Simulation summary

Q: What does RPA@PBEsol//r2SCAN+rVV10 give for RuO4 adsorbed on Ru(0001)-(2×2)-O with 0.25 ML O in hcp hollows (non-dissociative adsorption, θ = 0.99 nm⁻²) (remark: not checked against measurements; partly dissociated, with a bond stretched by over 18%; at best metastable, as a reacted form is lower in r2SCAN+rVV10)?
A: The energy of adsorption, negative when adsorption is favorable is -3.52 eV.

Q: What does ωB97M-V//r2SCAN+rVV10 give for the reaction HfI4 → HfI4* (between the inhibitors) at a full inhibitor layer of (dimethylamino)trimethylsilane (bound by SiMe3(NMe2) + H* → SiC3H9* + C2H7N; 2.5 per nm²), less one molecule per cell, on a-HfO2 (6.7 OH/nm²) (A = 1.19 nm² per cell) (remark: not checked against measurements; one patch of a glass that a learned potential made)?
A: The adsorbed-product state energy with respect to the isolated reactants is -2.46 eV.

Task: estimate the B2GP-PLYP-D3(BJ)//ωB97X-D3(BJ) result for gaseous MoO2(OEt)⁻ (singlet, anion of: ethoxodioxomolybdenum).
Answer: ΔE_elec(triplet − singlet) 0.36 eV

Q: What does ωB97M(2)//PBE0-D3(BJ) give for the gas-phase reaction GeCl3(NiPr2) → GeCl3(NHiPr) + propene (remark: not checked against measurements)?
A: The ΔrH(298 K) is 67.1 kJ mol⁻¹.

Task: estimate the PBE0-D3(BJ)//ωB97X-D3(BJ) result for the gas-phase reaction Mo(MeCp)(CO)(NO) + Si(NH2)4 → MoH(NHSi(NH2)3)(MeCp)(CO)(NO) (second reactant: a molecular model of an amino group; surface modeled: silicon nitride) (remark: not checked against measurements).
Answer: reaction enthalpy ΔHr (298 K) -67.1 kJ mol⁻¹

Task: estimate the transition-state theory on r2SCAN+rVV10 result for the reaction Mo(MeCp)(CO)2(NO) → O* + C8H7MoNO2* (Mo(MeCp)(CO)2(NO) = dicarbonyl(methylcyclopentadienyl)(nitrosyl)molybdenum) at a full inhibitor layer of acetylacetone (enol) (bound by Hacac → C5H7O2* + ½ H2; 3.3 per nm²) on bare Mo(110) (1.54 nm² cell, gas at 10 Pa) (remark: not checked against measurements; a higher saddle may lie on the way; the inhibitors move aside, over an unknown barrier; with estimated vibrations).
Answer: Arrhenius parameter Ea for the rate constant from the adsorbed state at 250 °C 1.97 eV, log₁₀ of the Arrhenius prefactor for the surface reaction starting from the adsorbed state, in s⁻¹, at 250 °C 9.6, log10 k_fwd (k_fwd in s⁻¹, adsorbed reactant) at 250 °C -9.4 and log10 of the probability of reaction per gas-surface collision at 250 °C -22.1

Task: estimate the DD-RSH-CAM result for a scandium-for-aluminum substitution in α-Al2O3 in R-3c, No. 167 (remark: this charge state isn't settled).
Answer: d_min(Sc–O), q = +2 1.90 Å, off-centre displacement of the Sc atom at charge +2 0.26 Å, d_min(Sc–O), q = +1 1.97 Å, off-centre displacement of the Sc atom at charge +1 0.11 Å, d_min(Sc–O), q = 0 1.98 Å and off-centre displacement of the Sc atom at charge 0 0.10 Å

Q: What does transition-state theory on r2SCAN+rVV10 give for the reaction [C5H14NSi]* + AlMe3 → Me* + [C5H14NSi]AlMe2* (AlMe3 = trimethylaluminium) at a full inhibitor layer of (dimethylamino)trimethylsilane (bound by SiMe3(NMe2) → SiC5H14N* + ½ H2; 2.0 per nm²) on bare W(110) surface (surface cell area 1.48 nm², p = 10 Pa) (remark: not checked against measurements; from a constrained structure, not a true saddle; other bonds change too; the product can fall back, so it assumes a further step that takes 1 s; with estimated vibrations)?
A: The base-10 logarithm of the per-site net rate in s⁻¹ at 150 °C, assuming no competing reactions is 2.2, the base-10 logarithm of the per-site net rate in s⁻¹ at 250 °C, assuming no competing reactions is 1.2 and the base-10 logarithm of the per-site net rate in s⁻¹ at 350 °C, assuming no competing reactions is -1.1.

Task: estimate the HSE06 hybrid DFT result for Nb on W's site beside N on S's site in free-standing monolayer 2H-WS2.
Answer: thermodynamically stable charge state with the Fermi level at mid-gap -1 e, maximum stable charge state 0.00 e and lower end of the range of stable charges -2 e

Q: What does r2SCAN meta-GGA give for a Zn atom (bonded to 5 O; 2.73 Å from the defect) at interstitial H (charge -1; as H on metal; nearest metals Ga at 1.5 Å, Zn at 2.7 Å, Ga at 2.8 Å, Ga at 3.0 Å and In at 3.0 Å) in amorphous InGaZnO4 of low density (5.24 g/cm³) (remark: such values missed their lab check; a learned potential made the glass; usually not the lowest form at this charge)?
A: The ⁶⁷Zn quadrupolar coupling constant C_Q is -20.7 MHz and the EFG asymmetry parameter η is 0.84.

Q: What does ωB97M-V/C-PCM//B3LYP-D4 with no outer waters and a literature proton hydration energy give for the aqueous acid–base equilibrium [AuCl3(H2O)] ⇌ H⁺ + [AuCl3(OH)]⁻ (remark: the same calculation in ωB97M-V/SMD missed its lab check)?
A: The −log Ka at 25 °C is -6.5.

Task: estimate the PBE0-D3(BJ) on r2SCAN+rVV10 geometries result for the reaction B-O + HF → B-F + H-O of one molecule with one B-O bond in borosilicate glass (BSG) with 4 B atoms per 15 Si atoms (Si30B8O72 cell) (site selected for a low-lying product state, B–O distance 1.38 Å, first shell of 3 O for the attacked B and 2 B for the leaving O, B–O–B = 130°) (remark: the same calculation in r2SCAN+rVV10 missed its lab check on reaction energies; the glass is a bond-switching model).
Answer: reaction energy relative to the gas-phase molecule and the pristine glass (negative = exothermic) -0.92 eV

Task: estimate the r2SCAN+rVV10 result for an unsupported 8-cation-layer (011) slab cleaved from ferroelectric o-ZrO2 (Pca21) (biaxially strained by +3%, bare surfaces, polar axis [001], surface polarity assigned as cut) (remark: this method missed its lab check; the film left that phase as it relaxed, and what it became depends on the search).
Answer: interlayer relaxation between cation layers 1 and 2 relative to the bulk (numbered from the positive polar surface) -41.4 %, interlayer relaxation between cation layers 2 and 3 relative to the bulk (numbered from the positive polar surface) 44.7 %, interlayer relaxation between cation layers 3 and 4 relative to the bulk (numbered from the positive polar surface) -33.6 %, interlayer relaxation between cation layers 4 and 5 relative to the bulk (numbered from the positive polar surface) 40.0 %, interlayer relaxation between cation layers 5 and 6 relative to the bulk (numbered from the positive polar surface) -33.5 % and interlayer relaxation between cation layers 6 and 7 relative to the bulk (numbered from the positive polar surface) 44.7 %

Q: What does B3LYP-D4/C-PCM give for the SiO2 model cluster Si(OH)3-OSi(OH)3 at the third transition state of its silicon–oxygen bond cleavage by HF in aqueous medium (3 further explicit waters, etchant at 1 mol/L, associative path; at this point: Si-O breaks)?
A: The length of the Si–O bond to the leaving group is 2.244 Å and the imaginary frequency magnitude is 137 cm⁻¹.

Task: estimate the ωB97M-V//PBE0-D3(BJ) result for the gas-phase reaction Hf(MeCp)F3 → Hf(MeCp)F2 + F (remark: not checked against measurements).
Answer: BDE at 298 K 652.8 kJ mol⁻¹, Gibbs free energy of reaction at 298 K and 1 bar 610 kJ mol⁻¹, Gibbs free energy of reaction at 500 K and 1 bar 582 kJ mol⁻¹ and Gibbs free energy of reaction at 700 K and 1 bar 554 kJ mol⁻¹

Task: estimate the detailed balance with unit sticking on RPBE//rev-vdW-DF2 result for NH3/HfN(100) with mixed Hf/N termination (remark: the same calculation in rev-vdW-DF2 missed its lab check on binding energies; the program warned about an electronic state).
Answer: log10(k_des/s⁻¹) at 200 °C 9.6, log10(k_des/s⁻¹) at 300 °C 10.5 and log10(k_des/s⁻¹) at 400 °C 11.1

Task: estimate the HSE06-D3(BJ)//r2SCAN+rVV10 result for the reaction O-SiH2(NEt2)* + N2O → O-SiH(NEt2)(OH)* + N2 (oxidant's insertion; following O-H* + SiH2(NEt2)2 → O-SiH2(NEt2)* + HNEt2; the grafted Si is bonded to one O of the surface) on hydroxylated α-cristobalite SiO2(101) with 4.9 single silanols per nm² (A = 1.63 nm² per surface cell) (remark: not checked against measurements).
Answer: activation energy with respect to the adsorbed reactant 2.24 eV, TS energy vs. separated reactants 2.01 eV, activation energy of the reverse reaction starting from the adsorbed products 6.31 eV and Ea,overall incl. desorption (largest energy increase from any state to a later one) 2.24 eV

Q: What does DD-PBE0 give for the F-for-O substitution in amorphous In-Ga oxide with 1 In to every 5 Ga (at an O site with original Ga–O bond lengths of 1.85, 1.90 and 1.91 Å, EF at the CBM, referenced to ½F2 and ½O2) (remark: a learned potential made the glass; not checked against measurements; one site in one model)?
A: The defect formation energy, q = +1 is 1.21 eV and the defect formation energy, q = -1 is 0.26 eV.

Task: estimate the ωB97X-D3(BJ) result for the product complex of the gas-phase ligand exchange NiCl2 + AlH3 → NiHCl + AlH2Cl (triplet).
Answer: S − S(separated reactants) at 298 K and 1 bar -132.0 J/(mol K), Ni–Al bond length (additional bond between the reactants) 2.45 Å, Mayer bond index of the additional Ni–Al bond joining the two reactants 0.24, Ni–H bond length (additional bond between the reactants) 1.75 Å, Mayer bond index of the additional Ni–H bond joining the two reactants 0.38 and Cl–Al bond length (additional bond between the reactants) 2.21 Å

Task: estimate the DD-RSH-CAM result for a zinc-for-aluminum substitution in monoclinic Al7 B1 N8 in Cm, No. 8 (ordered-alloy cell, site 4b, N coordination number 4, mean interatomic distance to these N atoms 1.90 Å) (remark: a charge may not be stable; the carriers may be the host's own; this method missed its lab check).
Answer: E(1-/3-) - E_VBM 5.66 eV and E_CBM - E(1-/3-) 0.25 eV

Task: estimate the B2GP-PLYP-D3(BJ)//ωB97X-D3(BJ) result for the gas-phase ion-pair formation e⁻ + C2HF → CF⁺ + CH⁻ + e⁻ (parent molecule: fluoroacetylene) (remark: not checked against measurements).
Answer: thermodynamic threshold energy at 0 K 15.56 eV

Q: What does ωB97X-D3(BJ) give for an intermediate complex in the ligand exchange TiI4 + AlCl3 → TiClI3 + AlCl2I in the gas phase (total spin 0, having both the existing and the new bonds)?
A: The S − S(separated reactants) at 298 K and 1 bar is -153.3 J/(mol K) and the Hirshfeld charge of the first reactant fragment is 0.14 e.

Task: estimate the RPBE//rev-vdW-DF2 result for the surface step SiH2I2(ads) → SiHI2(ads) + H(ads) on CsCl-structured RuSi(110) with mixed Ru/Si termination (remark: the barrier may be too low, as DFT didn't follow the whole path; it probably has a faster way to split; the saddle is mainly another motion than the bond's breaking).
Answer: forward activation barrier from the adsorbed reactant 0.31 eV and transition-state energy relative to the gas-phase reactant -0.49 eV

Task: estimate the scalar-relativistic r2SCAN result for an isolated neutral Ru–Tl atom pair (lowest state found, E(AB) − E(A) − E(B)) (remark: not checked against measurements; lacks spin-orbit coupling, which matters here).
Answer: potential energy of interaction with the atoms 1.1 Å apart 186.7 eV, potential energy of interaction with the atoms 1.2 Å apart 122.2 eV, potential energy of interaction with the atoms 1.3 Å apart 80.36 eV, potential energy of interaction with the atoms 1.4 Å apart 52.78 eV, potential energy of interaction with the atoms 1.5 Å apart 34.52 eV and potential energy of interaction with the atoms 1.6 Å apart 22.38 eV